First-principles data

Q: What does r2SCAN+rVV10 give for Ga4SnSb2Te (I-42m, tetragonal)?
A: The net moment is 0.0 μB/atom.

Task: estimate the r2SCAN+rVV10 result for Na6O(SO4)2 (Fm-3m, cubic).
Answer: net moment 0.0 μB/atom

Task: estimate the r2SCAN+rVV10 result for Na2S·5H2O (Cmcm, orthorhombic).
Answer: net moment 0.0 μB/atom

Task: estimate the r²SCAN result for Ta2MoSi (P42/n, tetragonal).
Answer: net moment 0.0 μB/atom

Task: estimate the r²SCAN result for B3S4Cl (Cmc21, orthorhombic).
Answer: net moment 0.0 μB/atom

Task: estimate the r²SCAN result for Ta4Sn2GeC2 (P-6m2).
Answer: net moment 0.0 μB/atom

Q: What does r²SCAN give for Rb2Ti2O5 (C2/m, monoclinic)?
A: The net moment is 0.0 μB/atom.

Q: What does r²SCAN give for YAgPd6O8 (Pm-3, cubic)?
A: The net moment is 0.0 μB/atom.

Q: What does HSEsol give for LiCu2AsS4 (I-4, tetragonal)?
A: The net moment is 0.0 μB/atom.

Task: estimate the r²SCAN result for LiBaSrOsO6 (F-43m, cubic).
Answer: net moment 0.1 μB/atom

Q: What does r2SCAN+U give for SrBi2O4 (R-3m, rhombohedral)?
A: The net moment is 0.0 μB/atom.

Task: estimate the r²SCAN result for LuSiO2(BO3) (P21/c, monoclinic).
Answer: net moment 0.0 μB/atom